Calculated properties

The (201) surface of Tb2MgGe2 [P4/mbm] was studied in PBEsol, where its specific surface energy equals 1.3 J/m^2. Within r2SCAN+rVV10, the (001) facet of perovskite bismuth indate [Pna21, #33] (remark: may be polar) is found to have a specific surface energy of 1.1 J/m^2. The (110) surface of Hg2Sb2O7 [Fd-3m] was studied in PBEsol, where its specific surface energy equals 1.3 J/m^2. Within r2SCAN, the (001) facet of Co2Fe8Si [C2/m, #12] is found to have a specific surface energy of 2.3 J/m^2. The (010) facet of ZrAsTe [Immm, #71] was studied in r2SCAN, where its specific surface energy equals 0.4 J/m^2. The (100) facet of SnMgSb2 [I-42d, #122] was studied in r2SCAN, where its specific surface energy equals 0.5 J/m^2. The (100) facet of fcc hafnium was studied in r2SCAN, where its specific surface energy equals 1.7 J/m^2. Within r2SCAN, the (110) facet of AlZn2O2N [Pca21, #29] is found to have a specific surface energy of 1.4 J/m^2. Within r2SCAN+rVV10, the (102) facet of BiInSr [Pnma, #62] is found to have a specific surface energy of 0.6 J/m^2. Within r2SCAN, the (210) facet of InAg [Pnma, #62] is found to have a specific surface energy of 0.5 J/m^2. The (331) facet of Cu2Mg [Fd-3m, #227] was studied in r2SCAN, where its specific surface energy equals 1.5 J/m^2. Within r2SCAN, the (0001) facet of Zn3LuN3 [P63/mmc, #194] (remark: may be polar) is found to have a specific surface energy of 1.5 J/m^2. The (102) facet of BiLiNa [Pmmn, #59] was studied in r2SCAN+rVV10, where its specific surface energy equals 0.5 J/m^2. Within r2SCAN, the (230) facet of ZnMg3Se4 [Pmn21, #31] is found to have a specific surface energy of 0.5 J/m^2. Within r2SCAN, the (001) surface of Ti6In2N [P4/mmm] is found to have a specific surface energy of 1.7 J/m^2. The (210) facet of V6GeSi [Pm-3, #200] was studied in r2SCAN, where its specific surface energy equals 2.5 J/m^2. The (10-12) facet of Mg2BaSb2 [P-3m1, #164] was studied in r2SCAN, where its specific surface energy equals 0.6 J/m^2. Within r2SCAN, the (100) facet of PtBiSe [P213, #198] is found to have a specific surface energy of 0.5 J/m^2. Within r2SCAN, the (310) facet of Ga2MgTh2 [P4/mbm, #127] is found to have a specific surface energy of 1.4 J/m^2. Within r2SCAN, the (010) facet of CaCs2Te2 [Ibam, #72] is found to have a specific surface energy of 0.1 J/m^2. The (110) facet of MnMg3Te4 [I-42m, #121] was studied in r2SCAN+rVV10, where its specific surface energy equals 0.5 J/m^2. The (10-13) facet of NiPrSb [P63/mmc, #194] (ISPIN = 1) was studied in r2SCAN, where its specific surface energy equals 1.1 J/m^2. The (010) facet of AlMg14CuO16 [Pmmm, #47] was studied in r2SCAN (remark: may be polar), where its specific surface energy equals 1.1 J/m^2. The (11-1) facet of Rh7Ba8SbF40 [P-1, #2] was studied in r2SCAN (remark: perhaps lowered by a distortion), where its specific surface energy equals 0.5 J/m^2. Within r2SCAN, the (110) facet of Cu2SiTe3 [Cc, #9] is found to have a specific surface energy of 0.3 J/m^2. Within r2SCAN, the (112) surface of MgZnS2 [P-4m2] is found to have a specific surface energy of 0.6 J/m^2. Within r2SCAN, the (116) facet of Cu3Pt4Mn [I4/mmm, #139] is found to have a specific surface energy of 1.8 J/m^2. The (0001) facet of Sn2Zn3Rh2 [P63/mmc, #194] was studied in r2SCAN, where its specific surface energy equals 0.9 J/m^2. The (10-10) facet of AgCs3Se2 [R-3c, #167] was studied in r2SCAN+rVV10, where its specific surface energy equals 0.3 J/m^2. The (20-21) facet of Al2Pt3La [P6/mmm, #191] was studied in r2SCAN, where its specific surface energy equals 1.4 J/m^2. The (231) facet of AlBa2Ge2 [Immm, #71] was studied in r2SCAN, where its specific surface energy equals 0.5 J/m^2. The (001) facet of GaBa2GeP [P21/m, #11] was studied in r2SCAN, where its specific surface energy equals 0.5 J/m^2.